First-principles data

zinc-blende AsGa, interstitial platinum atom, charge +1, spin 1/2, about C1 symmetry, nucleus: As with 4 Ga at 2.41 to 2.47 Å, 3.93 Å from the atom with the most spin by DD-PBE0 on HSE06 geometries (remark: the isotropic part lacks core polarization) -> A_iso(⁷⁵As) 14.4 MHz, ⁷⁵As anisotropic hyperfine constant b (A∥ = a + 2b) 11.7 MHz